Simulation summary

hybrid DFT (HSE06) run on monoclinic arsenic(III) selenide, Pt on the As site, Wyckoff site 4e with 3 Se neighbors at an average distance of 2.42 Å, chemical potentials set to those of the pure elements (remark: a hybrid suits this metal reservoir poorly; not checked against measurements) finished: formation energy with Fermi level at valence band top (charge -3) = 5.29 eV
binary-encounter-Bethe (BEB) theory on G0W0 levels//ωB97X-D3(BJ) run on gaseous GeF4(OMe2), name: (dimethyl ether)tetrafluorogermanium (remark: not checked against measurements) finished: total electron-impact ionization cross section at 200 eV = 12.6 Å², total electron-impact ionization cross section at 500 eV = 8.04 Å², total electron-impact ionization cross section at 1000 eV = 5.04 Å²
DFT (PBEsol) run on Cu diffusion along the Σ5 (001) twist grain boundary in fcc Rh (remark: the same calculation in r2SCAN missed its lab check) finished: migration barrier of the pair of substitutional Cu and a vacancy on Rh sites (along [310]) = 0.58 eV, migration barrier of the pair of substitutional Cu and a vacancy on Rh sites (along [-130]) = 0.57 eV
r2SCAN+rVV10 run on 3-atom Fe cluster on the bare TaC(100) surface, most stable configuration found, no reaction with the surface (remark: this method missed its lab check) finished: binding energy per atom against isolated adatoms (positive if bound) = 0.49 eV, energy to detach one atom as an isolated adatom = 0.75 eV, energy per atom relative to the bulk metal = 1.21 eV, binding energy per atom against free atoms (positive if bound) = 3.68 eV